Formula, Space group, Case, experimental value, Theory, Result
Fe3 Lu2 Si5, Ibam, -, -, revPBE, cell volume per atom 14.6 A^3/atom
O5 Ti1 W1, Amm2, biaxially strained by +1.2% in the (001) plane, -, r2SCAN, ΔE vs. the undeformed cell 5.968 meV atom⁻¹; average in-plane stress (tensile positive) 6.301 GPa
InGa3Te4, P3m1, +1% uniaxial strain along [1-100], -, SevenNet-l3i5+D3(BJ) (machine-learned potential), cell volume per atom 31.1 A^3/atom
C, P43212, -, "C (diamond, Fd-3m): shear modulus 535 GPa (isotropic average), Young's modulus 1141 GPa, Poisson's ratio 0.07 (CVD), Knoop hardness 7000 kgf/mm² (298 K)", PBEsol, isotropic shear modulus μ (Hill approximation) 500.5 GPa; E_VRH 1073 GPa; energy per atom referenced to the P63/mmc structure 854.8 meV atom⁻¹; Poisson's ratio νH in the Hill approximation 0.072; empirical-model Hv 75.58 GPa